First-principles data

crystal	space group	system	method	remark	work function [eV]
orthorhombic P1 Pd2 Sn1 (001) surface	Pnma	13.6-Å-thick slab	hybrid DFT (HSE06)	-	4.63
Mg4Co	C2/c	(001) surface, 11.7 Å film	DFT (LDA)	-	2.82
monoclinic Ag2 Al1 Co3 (100) surface	C2/m	16.2-Å-thick slab	SOGGA	doubtful: the cells may differ in a second way, such as a distortion that only some of them made, so their differences needn't come from the stated change	4.24
monoclinic Au1 Sb1 Sn3 (010) surface	P2<sub>1</sub>/c	8.9-Å-thick slab	DFT (r2SCAN)	-	4.25
hexagonal C8 La1 (10-10) surface	P6/mmm	8.6-Å-thick slab	DFT (LDA)	-	2.19
Al2 Pd1 Ti3	-	(100)-cut slab, ~10 Å thick ({110} of the parent tetragonal lattice)	DFT-PBEsol	-	4.12
As2 Cr1 La1	-	(11-20)-cut slab, about 8 Å thick, orientation given in the ordered crystal's axes, with yttrium in place of the outermost lanthanum	DFT (r2SCAN)	-	3.77
cubic Au1 Cu1 In1 Y1 (110) surface	F-43m	9.5-Å-thick slab	r²SCAN+SOC	-	3.88
tetragonal Pd1 Sr2 (101) surface	I4/mcm	5.1-Å-thick slab	r²SCAN+SOC	-	2.48
orthorhombic Ge2 Ni1 Y1 (100) surface	Cmcm	8.1-Å-thick slab	r²SCAN+rVV10	-	4.14
La5 Sc1 Zn4	-	(110)-cut slab, approximately 8 Å thick	hybrid DFT (HSE06)	-	3.05
CsCl-type DyAl (110) surface	-	5.0-Å-thick slab	HSEsol	-	3.06